Simulation summary

[r2SCAN+rVV10] T-phase (P42/nmc) HfO2 (001) film with 6 layers of metal ions and vacuum on both sides, indexed on a 3.6 × 3.6 × 5.2 Å cell, with 1 × (O added as a peroxide) on each face per 25 Å² cell (remark: not checked against measurements; it may have no barrier to the lower form; only metastable; the k-mesh can miss a band edge): ionisation energy (face with the higher vacuum level) = 7.46 eV, ionisation energy (face with the lower vacuum level) = 7.35 eV, electron affinity (face with the higher vacuum level) = 3.06 eV, electron affinity (face with the lower vacuum level) = 2.95 eV, computed band gap (counting any surface states) = 4.4 eV
[HSE06 on r2SCAN+rVV10 geometries] m-Hf0.5Zr0.5O2 (011) slab in vacuum (P21/c, 4 cation layers), Hf and Zr in alternate planes, bare (remark: not checked against measurements; the k-mesh can miss a band edge): ionisation energy (mean of both faces) = 7.12 eV, electron affinity (mean of both faces) = 1.73 eV, computed band gap (counting any surface states) = 5.4 eV
[one-shot HSE06 on r2SCAN+rVV10 orbitals and geometries] slab model of the orthorhombic Pca21 ZrO2 (111) surface (free-standing, 5 cation layers), polar axis c, with 3 H2O taken up on each face per 46 Å² cell (remark: not checked against measurements; sensitive to the arrangement of H; the k-mesh can miss a band edge): ionisation energy (polarization's positive face) = 6.07 eV, ionisation energy (polarization's negative face) = 7.80 eV, electron affinity (polarization's positive face) = 1.22 eV, electron affinity (polarization's negative face) = 2.95 eV, computed band gap (counting any surface states) = 4.8 eV
[r2SCAN+rVV10] substrate-free film of 5 cation planes cut parallel to (100) from a halite-type GaN crystal (Fm-3m), bare (remark: the same calculation in HSE06 missed its lab check; the k-mesh can miss a band edge): ionisation energy (from the bulk band edge, mean of both faces) = 4.88 eV
[one-shot HSE06 on r2SCAN+rVV10 orbitals and geometries] free-standing SnO2 in the rutile structure (P42/mnm, (100) slab, thickness = 8 cation layers), bare (remark: this method missed its lab check; the k-mesh can miss a band edge): ionisation energy (from the bulk band edge, mean of both faces) = 9.26 eV
[HSE06 on r2SCAN+rVV10 geometries] anatase TiO2 (112) (bulk I41/amd, free-standing slab, 6 cation layers), with 3 H2O taken up on each face per 29 Å² cell (remark: not checked against measurements; some molecules are loosely bound and turn easily; sensitive to the arrangement of H; the k-mesh can miss a band edge): ionisation energy (mean of both faces) = 7.83 eV, electron affinity (mean of both faces) = 3.99 eV, computed band gap (counting any surface states) = 3.8 eV